Simulation summary

With HISS, we obtain for MoW2Nb (F-43m, No. 216) (remark: without LO-TO splitting) an ω_max(Γ) of 269 cm^-1.
Calculations on HfGeO4 (Pmmm) with MN15-L yield a hole conductivity effective mass (directional harmonic mean) of 1.924 m₀.